AM05 gives HfTi2VO8 (P2) (remark: doubtful: it includes the strain energy of another functional's geometry) a formation energy of -2.9 eV atom⁻¹. PET-OMAD-S (machine-learned potential) predicts that GeSi8C (Imm2) has an atomic volume of 18 Å^3/atom. r²SCAN+D3(BJ) gives Mg2CdZn3O6 (Cm) (-1.5% uniaxial strain along [001]) (remark: doubtful) a directional harmonic mean hole mass ⟨1/mh*⟩⁻¹ of 0.912 m₀. GGA-PBE gives ScAl2N3 (Cmc21) an atomic volume of 12 Å^3/atom.